{"formula": "Rb₂AgRhH₆", "sg": "P-3m1", "case": "-4.5% biaxial strain parallel to (0001)", "xc": "PBEsol", "atomic volume [Å3/atom]": 15}
{"formula": "Ba₂Ag₂SeTeBr₂", "sg": "P4mm", "xc": "MN12-L", "average electron effective mass [m_0]": 0.35}
{"formula": "TlCdFCl2", "sg": "P21/m", "xc": "r²SCAN+rVV10", "frequency of the lowest Γ-point optical mode (negative values denote imaginary frequencies) [cm^-1]": 36.16}
{"formula": "NaBiTi₂O₆", "sg": "Imm2", "xc": "MACE-MPA-0 (machine-learned potential)", "atomic volume [Å3/atom]": 12}
{"formula": "ordered In₀.₅Ga₀.₂₅Al₀.₂₅Sb", "sg": "P3m1", "xc": "PBEsol", "computed energy gap [eV]": 0.0}
{"formula": "Sn3S5Te", "sg": "P3m1", "xc": "rVV10", "mean density of states in a window of roughly ±0.2 eV centred on E_F [states/eV per atom]": 0.240, "Voigt–Reuss–Hill shear modulus [GPa]": 15.56, "E_VRH [GPa]": 40.54, "elastic constant C11 [GPa]": 88.37, "elastic constant C12 [GPa]": 34.16, "elastic constant C13 [GPa]": 18.48}
{"formula": "HfRhCo₄", "sg": "F-43m", "case": "fixed NbRhCo₄ cell", "xc": "r2SCAN", "remark": "without LO-TO splitting", "highest-frequency Γ mode without LO–TO splitting [cm^-1]": 330}
{"formula": "Mg2ZrO4", "sg": "Pbam", "xc": "SevenNet-l3i5 (machine-learned potential)", "atomic volume [Å3/atom]": 12}